{"formula": "monoclinic zirconium(IV) oxide", "sg": "P2₁/c", "case": "Al at the Zr position, C1-symmetric defect with net charge -1", "xc": "PBEsol at r2SCAN's lattice", "average Al–O bond length over 2 bonds to the defect Al [angstrom]": 1.909}